First-principles data

Crystal	Space group	System	Theory	Result
RbNb₂O₅	No. 65	-	r2SCAN	d_max from Nb to its first coordination shell 2.141 Å
TaNbO₅	No. 31	(010) biaxial strain, ε = -1.5%	PBEsol	d_max from Nb to its first coordination shell 2.183 Å; out-of-plane strain ε_⊥ for the (010) orientation 0.976 %
Ta₃Nb₃Ga₂	No. 25	under uniaxial strain of -1% in the [100] direction	PBEsol	d_max from Nb to its first coordination shell 3.177 Å; average strain perpendicular to the loading direction 0.304 %
Hf₅NbN₆	No. 12	(001) biaxial strain, ε = -1.5%	PBE	d_max from Nb to its first coordination shell 2.287 Å; out-of-plane strain ε_⊥ for the (001) orientation 1.224 %